Calculated properties

LiPdH₂ (No. 123) by DFT-PBEsol => rigidity modulus 50 GPa, elastic modulus 132 GPa
Sr₆PbFe₄O₁₀Br₄Cl₂ (No. 25) by r²SCAN+U => rigidity modulus 22 GPa, elastic modulus 57 GPa